First-principles data

We ran DFT-PBE on YScS3 [Pnma, No. 62] and found that its formation enthalpy is -2.02 eV per atom. When NaAg2RhF6 [Fm-3m] is calculated with DFT-r2SCAN, the formation enthalpy is -1.77 eV per atom. When K2MnCl5 [Pnma, No. 62] is calculated with r²SCAN+U, the formation enthalpy is -1.77 eV per atom. We ran DFT-PBEsol on TiV5As2 [P-4m2] and found that its formation enthalpy is -0.50 eV per atom. When Hg2MnBr6 [P-31m] is calculated with r²SCAN+U+rVV10, the formation enthalpy is -0.76 eV per atom. When WMoO3 [R3c, No. 161] is calculated with r²SCAN+U, the formation enthalpy is -1.74 eV per atom. When Ag3NiF6 [P21/c, No. 14] is calculated with r²SCAN+U, the formation enthalpy is -1.56 eV per atom. In the lab, CaB2O4 (Pbcn) shows a formation enthalpy of -2030.9 kJ/mol (single crystal, 298 K). When CaB2O4 [P21/c, No. 14] is calculated with DFT-r2SCAN, the formation enthalpy is -2.91 eV per atom. We ran DFT-r2SCAN on CaWN2 [P63/mmc, No. 194] and found that its formation enthalpy is -1.08 eV per atom. We ran r²SCAN+rVV10 on ZnCo2F6 [Immm, No. 71] and found that its formation enthalpy is -2.33 eV per atom. We ran r²SCAN+rVV10 on Au2ReCl6 [P21/c] and found that its formation enthalpy is -0.56 eV per atom. We ran DFT-r2SCAN on Fe11Rh2Pt3 [Pm-3m] and found that its formation enthalpy is -0.19 eV per atom. We ran DFT-HSE06 on KNaAu2S4 [C2/m] and found that its formation enthalpy is -0.56 eV per atom. When Co2FeS6 [Pnnm, No. 58] is calculated with DFT-PBE, the formation enthalpy is -0.41 eV per atom. When K2CuN [Pnma, No. 62] is calculated with DFT-HSE06, the formation enthalpy is 0.23 eV per atom. We ran DFT-r2SCAN on SrAc2HfO6 [P21/c, No. 14] and found that its formation enthalpy is -3.60 eV per atom. We ran DFT-r2SCAN on Ca10Mn2N7 [P-3m1, No. 164] and found that its formation enthalpy is -0.86 eV per atom. We ran r²SCAN+U on PbMnCl6 [R-3] and found that its formation enthalpy is -1.08 eV per atom. When Pd3AgSn8 [Pm-3m, No. 221] is calculated with DFT-r2SCAN, the formation enthalpy is -0.22 eV per atom. When BaMnFe4O8 [P-31m, No. 162] is calculated with r²SCAN+U, the formation enthalpy is -1.97 eV per atom. When Sc2Ti2B5C [Cmcm, No. 63] is calculated with DFT-r2SCAN, the formation enthalpy is -0.91 eV per atom. When (H3O)GeF5 [P21, No. 4] is calculated with DFT-r2SCAN, the formation enthalpy is -1.98 eV per atom. We ran DFT-HSE06 on Rb2MnSe2 [Ibam, No. 72] and found that its formation enthalpy is -1.26 eV per atom. When BiSn2Se2I3 [P3m1, No. 156] is calculated with r²SCAN+rVV10, the formation enthalpy is -0.47 eV per atom.